First-principles data

otherwise clean Ge(001)-2×1 with in-plane strain ε∥ = −1.5%, reaction Cl* + H* → HCl(g) (recombinative desorption) at neighbouring atoms of two dimers in one row (Ge-Cl and Ge-H), surface cell area 2.48 nm² | r²SCAN+rVV10 | zero-point correction to the activation barrier: -0.06 eV | zero-point correction to the reaction energy (to the separated products): -0.05 eV
adsorbate-free β-Ga$_2$O$_3$(010), ligand transfer O* + MoF6 → O-MoF5* + F*, which hands F to a top Ga atom (originally bonded to 3 O), surface unit cell of 1.37 nm² | r²SCAN+rVV10 (remark: a surface atom is also pulled from its site; the surface is metastable, as it has a lower form) | zero-point correction to the activation barrier (from the adsorbed state): -0.02 eV | zero-point correction to the adsorption energy before reaction: 0.07 eV
otherwise clean Si(001)-2×1, with one P atom in the nearest like top site that isn't bonded to the site, reaction PH2* → PH* + H* (decomposition of an adsorbed fragment; the group's H moves to a surface Si atom that is two bonds from its site, and its P atom bonds to a surface Si atom that is bonded to its site) at the two atoms of one dimer (Si-PH2 and Si-H), 2.36 nm² cell | r²SCAN+rVV10 (remark: a bare dimer is flat rather than buckled in some state; a structure isn't fully relaxed; its electronic state is in doubt) | zero-point correction to the activation barrier: -0.11 eV
hydroxylated α-Al$_2$O$_3$ substrate, (0001) face, bridging OH site density 15.3 nm⁻², reaction O-MoF5* + H2O → O-MoF4(OH)* + HF (co-reactant's ligand exchange; following O-H* + MoF6 → O-MoF5* + HF; the grafted Mo is bonded to one O of the surface), surface cell area 1.37 nm² | r²SCAN+rVV10 (remark: the saddle may be that of another motion) | zero-point correction to the activation barrier (from the adsorbed state): 0.03 eV | zero-point correction to the transition-state energy (relative to the separated reactants): 0.12 eV
H-covered 4H-SiC(000-1) with bilayer steps, apart from the reacting sites, reaction Cl* + H* → HCl(g) (recombinative desorption) at an atom of a step's edge and the lower terrace's nearest (Si-Cl and C-H), surface cell area 2.62 nm² | r²SCAN+rVV10 (remark: the saddle may be that of another motion) | zero-point correction to the activation barrier: -0.18 eV
Pt(111) with a terrace Cl coverage of 3.7 nm⁻², etch step *PtCl + *Cl → PtCl2(g) (the Pt is an adatom, and takes Cl from the terrace), surface unit cell of 1.07 nm² | r²SCAN+rVV10 (remark: its electronic state is in doubt; the saddle may be that of another motion) | zero-point correction to the activation barrier: -0.01 eV
fluorinated monoclinic HfO$_2$(-111) surface at a F coverage of 18.3 nm⁻², ligand transfer F* + TiCl4 → Cl* + TiFCl3, which hands Cl to a top Hf atom (originally bonded to 5 F and 3 O), surface unit cell of 1.31 nm² | r²SCAN+rVV10 (remark: the saddle may be that of another motion; the starting site has a lower form; the surface is metastable, as it has a lower form) | zero-point correction to the activation barrier (from the adsorbed state): -0.01 eV | zero-point correction to the transition-state energy (relative to the separated reactants): 0.02 eV
Si(111) surface with each topmost Si atom capped by a single CH$_3$, etch step (*Si)3Si(CH3) + HF(g) → (*Si)2SiF(CH3) + *SiH (HF breaking the Si-Si back bond), 1.15 nm² supercell | r²SCAN+rVV10 | zero-point correction to the activation barrier (from the adsorbed state): -0.08 eV | zero-point correction to the transition-state energy (relative to the separated reactants): -0.04 eV | zero-point correction to the adsorption energy before reaction: 0.04 eV | zero-point correction to the reaction energy (from the separated reactants to the product): 0.05 eV